Calculated properties

r2SCAN+rVV10 predicts that GeSeS [Pmm2] has an effective hole mass for density of states calculations of 2.4 m_0, an effective density of states at the valence band edge at 300 K of 9.1e+19 cm^-3 and a splitting of the top two valence bands of 1.77 eV. r2SCAN+rVV10 gives InSbTe3 [Pnma] an effective hole mass for density of states calculations of 1.1 m_0, an effective density of states at the valence band edge at 300 K of 2.7e+19 cm^-3 and a splitting of the top two valence bands of 0.06 eV.